Calculated properties

intermediate in the aqueous cleavage of the Si-H bond of SiH2F-H by OH⁻, 3 further explicit waters, etchant at 1 mol/L, associative path; at this point: adduct
functional: B3LYP-D4/C-PCM
Si-H distance (bond to the leaving group): 1.493 Å
Si-O distance (new bond): 1.850 Å
angle between the new bond and the bond to the leaving group: 92 degrees

gaseous SiH(OEt)2, name: diethoxohydridosilicon
functional: ωB97X-D3(BJ)
Si-H distance (center to ligand): 1.501 Å
shortest Si-O distance (center to ligand): 1.638 Å
longest Si-O distance (center to ligand): 1.650 Å
smallest H-Si-O angle: 106 degrees
largest H-Si-O angle: 110 degrees
O-Si-O angle: 108 degrees

first transition state in the aqueous cleavage of the Si-H bond of Si(OH)-H on an edge of a ten-atom cage cut from silicon and capped with H, as on a (100) face (a cluster model of silicon) by HF, 3 further explicit waters, etchant at 1 mol/L, associative path; at this point: Si-F forms and 2 H transfers
functional: B3LYP-D4/C-PCM
Si-H distance (bond to the leaving group): 1.492 Å
magnitude of the imaginary frequency: 368 cm-1
Si-F distance (forming bond): 1.913 Å
angle between the forming bond and the bond to the leaving group: 85 degrees

gas-phase reactant complex for MoOF4 + SiH(NH2)3 → MoH(OSi(NH2)3)F4, singlet; second reactant: a molecular model of a hydride on nitride; surface modeled: silicon nitride
functional: ωB97X-D3(BJ)
Si-H distance (bond that the reaction breaks): 1.48 Å
Si-H Mayer bond order (bond that the reaction breaks): 0.97
Mo-H distance (bond that the reaction forms): 3.59 Å
Mo-H Mayer bond order (bond that the reaction forms): 0.00
Si-O distance (bond that the reaction forms): 3.75 Å
Si-O Mayer bond order (bond that the reaction forms): 0.00

gaseous SiH(NSi2H6)⁺, doublet, cation of: (disilylamido)hydridosilicon
functional: ωB97X-D3(BJ)
Si-H distance (center to ligand): 1.496 Å
Si-N distance (center to ligand): 1.631 Å
H-Si-N angle (at the central atom): 119 degrees

the gas-phase reaction RuO4 + SiH(OSiH3)3 → RuH(O)3(OSi(OSiH3)3), second reactant: a molecular model of a hydride; surface modeled: silica
functional: ωB97X-D3(BJ)
remark: a species has a lower, rearranged form
Si-H distance (broken bond, in the product): 2.64 Å
Si-H Mayer bond order (broken bond, in the product): 0.00
Ru-H distance (new bond in the product): 1.58 Å
Ru-H Mayer bond order (new bond in the product): 0.83
Si-O distance (new bond in the product): 1.63 Å
Si-O Mayer bond order (new bond in the product): 1.15

gaseous SiH2(NHMe2), name: (dimethylamine)dihydridosilicon
functional: ωB97X-D3(BJ)
Si-H distance (center to ligand): 1.529 Å
Si-N distance: 2.005 Å
H-Si-H angle: 94 degrees
H-Si-N angle: 89 degrees

reaction SiH3N(CH3)2(g) + SiH4(g) → CH3N(CH3)SiH2SiH3(g) + H2(g)
functional: ωB97X-D3(BJ)
Si-H distance (reacting bond in the first reactant): 1.49 Å
Si-H Mayer bond order (reacting bond in the first reactant): 0.95
Hirshfeld charge on the Si in the first reactant: 0.34 e
H-Si distance (reacting bond in the second reactant): 1.48 Å
H-Si Mayer bond order (reacting bond in the second reactant): 0.96

intermediate in the aqueous cleavage of the Si-H bond of Si(SiH3)(PH2)(OH)-H (a cluster model of silicon with phosphorus) by water, 3 further explicit waters, in pure water, associative path; at this point: adduct
functional: B3LYP-D4/C-PCM
Si-H distance (bond to the leaving group): 1.494 Å

the gas-phase reaction MoOF4 + SiH(NH2)3 → MoH(OSi(NH2)3)F4, second reactant: a molecular model of a hydride on nitride; surface modeled: silicon nitride
functional: ωB97X-V
remark: the new group bends back onto the metal, which a surface may not allow
Si-H distance (broken bond, in the product): 4.22 Å
Si-H Mayer bond order (broken bond, in the product): 0.00
Mo-H distance (new bond in the product): 1.64 Å
Mo-H Mayer bond order (new bond in the product): 0.92
Si-O distance (new bond in the product): 1.66 Å
Si-O Mayer bond order (new bond in the product): 1.06

the intermediate in the aqueous cleavage of the Si-H bond of SiH(SiH3)2-H (a cluster model of silicon) by H2F3⁻, 3 further explicit waters, etchant at 1 mol/L, associative path; at this point: adduct
functional: B3LYP-D4/C-PCM
Si-H distance (bond to the leaving group): 1.489 Å
Si-F distance (new bond): 1.945 Å
angle between the new bond and the bond to the leaving group: 86 degrees

gaseous SiHF3⁺, doublet, cation of: trifluorosilane
functional: ωB97X-D3(BJ)
Si-H distance: 1.959 Å
Si-F distance (center to ligand): 1.532 Å
F-Si-F angle: 119 degrees
smallest F-Si-H angle: 95 degrees
largest F-Si-H angle: 96 degrees